We ran DD-PBE0 on HSE06 geometries on Fe at an interstitial site (Fe_i) in c-Si (charge 0, spin 1, about Td symmetry, nucleus: Si with 4 Si at 2.36 Å, 5.94 Å from the atom with the most spin, mean of 12 alike) (remark: the isotropic part lacks core polarization) and found that its isotropic HFCC of ²⁹Si is 0.83 MHz and its ²⁹Si anisotropic hyperfine parameter b (with A∥ = a + 2b) is -0.12 MHz.

We ran PBEsol on HSE06 geometries on the Ge–Ge complex (GeSi–GeSi) in quartz (SiO2) in P3_221 (charge -1, spin 1/2, about C1 symmetry, nucleus: Si with 4 O at 1.58 to 1.63 Å, 3.2 Å from the atom with the most spin) (remark: this charge is never the stable one; the isotropic part lacks core polarization) and found that its isotropic HFCC of ²⁹Si is -25.0 MHz and its ²⁹Si anisotropic hyperfine parameter b (with A∥ = a + 2b) is -1.06 MHz.